Simulation summary

rutile SnO₂(001) surface, 6.4 Å thick
functional: revTPSS
ionization potential: 6.82 eV
experiment: SnO2 (P42/mnm): ionisation energy = 8.6 eV

K₂PtC₂ in P3̄m1, neutral Pt vacancy (V_Pt), 30-atom simulation cell
functional: SCAN
calculated widest gap near the Fermi level: 1.197 eV
calculated gap between filled and empty levels: 1.197 eV

L12 Fe₃Ni(111) surface, 8.3 Å thick
functional: PBEsol
remark: doubtful: it includes the strain energy of another functional's geometry
surface energy: 2.49 J/m²

FeB-type TiSi(001) surface in Pnma, 7.4 Å thick
functional: LDA
work function: 4.30 eV

LiMoC₂(112̄0) surface in R3̄m, 7.7 Å thick
functional: PBEsol
density of states within about 0.2 eV of the Fermi level: 0.269 states/eV per atom

2H-WSSe in P63mc, sheet, 2 layers
functional: r2SCAN+rVV10
remark: doubtful
ionization potential: 5.86 eV

TiRh(112̄0) surface in P6̄m2, 8.6 Å thick
functional: PBE
remark: doubtful: it includes the strain energy of another functional's geometry
surface energy: 1.69 J/m²

ordered InSe₀.₅S₀.₅ in R3m, two-dimensional structure, 2-layer
functional: PBE0@PBE
calculated band gap: 2.44 eV

C16 Zr₂Ni(101) surface, 4.1 Å thick
functional: PBE
work function: 3.55 eV

MgScGe₂(010) surface in Amm2, 6.1 Å thick
functional: PBE
density of states within about 0.2 eV of the Fermi level: 0.738 states/eV per atom

HfZr2N3 in C2/m, (010) surface, 9.6 Å film
functional: r²SCAN
density of states within about 0.2 eV of the Fermi level: 0.340 states/eV per atom

CePtSi₂(001) surface in Cmcm, 8.5 Å thick
functional: PBE
work function: 3.95 eV

rocksalt BaS in Fm3̄m
functional: HSE06
calculated widest gap near the Fermi level: 3.159 eV
calculated gap between filled and empty levels: 3.159 eV
experiment: band gap = 3.8 eV (rock salt)

ordered ZnS₀.₅Te₀.₅ in R3m
functional: SevenNet-l3i5 (machine-learned potential)
volume: 25.0 Å³ per atom

rhombohedral B4C in R-3m, neutral C vacancy (2-fold site), 30-atom cell, C-rich
functional: MACE-MPA-0 (machine-learned potential)
formation energy: 0.46 eV

zincblende AlP(110) surface, 17.5 Å thick
functional: PBEsol
remark: doubtful: it includes the strain energy of another functional's geometry
surface energy: 0.99 J/m²